ruthenium (P6_3/mmc), silver as a solute on the (0001) face, unreconstructed vicinal (01-19) surface with alternating A and B steps, mean terrace width 10.5 Å, close-packed B step (triangular microfacet), Ag adatom at a terrace hcp site, one Ag per 8.1 Å of step length | PBEsol (remark: not checked against measurements; on a coarse k-mesh) | energy above its best site as an adatom on the terrace 0.01 eV